{"formula": "interstitial O near the interface of amorphous Al2O3 on bixbyite In2O3(001)", "case": "0.0 Å into the amorphous Al2O3 from interface 2, bonded to 1 Al + 1 In + 1 O at charge +2, bonded to 4 In at charge -2, Fermi level at the VBM of bixbyite In2O3, against O2 molecules", "xc": "HSE06 hybrid DFT", "remark": "one site in one model; not converged with the cell's size; not checked against measurements", "formation energy (charge +2) [eV]": -1.41}
{"formula": "wurtzite BeO", "sg": "P63mc", "case": "migration of the Cl_{O}–Vac_{O} pair, path: the lowest for long-range travel within one plane, charge +3", "xc": "r2SCAN meta-GGA", "remark": "the pair may not be bound; a rival form or path lies close; not checked against measurements", "lowest principal value of the saddle's elastic dipole less the ground state's orientation average (positive if it expands the crystal) [eV]": -1.4, "middle principal value of the saddle's elastic dipole less the ground state's orientation average (positive if it expands the crystal) [eV]": 0.4, "highest principal value of the saddle's elastic dipole less the ground state's orientation average (positive if it expands the crystal) [eV]": 12.1}
{"formula": "reaction Ti(N(CH3)2)3* → Ti(N(CH3)2)2* + N(CH3)2* on Si/Ti-terminated C54-TiSi2(131) (axes a < b < c)", "xc": "harmonic transition-state theory on RPBE//rev-vdW-DF2", "log10 of the forward rate constant in s⁻¹ (200 °C)": 1.3, "log10 of the forward rate constant in s⁻¹ (300 °C)": 3.3, "log10 of the forward rate constant in s⁻¹ (400 °C)": 4.7, "log10 of the backward rate constant in s⁻¹ (300 °C, per site at unit coverages)": -1.4}
{"formula": "wurtzite AlN(0001) thin-film capacitor with its top and bottom Pt(111) electrodes shorted together", "case": "8 cation planes thick, fcc Pt strained to fit the film, abrupt single-domain model, with 1/3 N removed for each outermost cation at its top interface, polarized toward the top interface, at the interface that the polarization points toward", "xc": "r2SCAN+rVV10", "remark": "not checked against measurements; an electrode reconstructed", "areal density of contacts from the film's Al to the electrode's Pt [per nm²]": 24.0, "shortest length of contacts from the film's Al to the electrode's Pt [Å]": 2.39, "mean length of contacts from the film's Al to the electrode's Pt [Å]": 2.41}